Simulation summary

SnSSe (space group C2/m, no. 12), two-dimensional crystal, 1 monolayer
functional: r²SCAN+D3(BJ)
electron effective mass m*: 0.34 m_0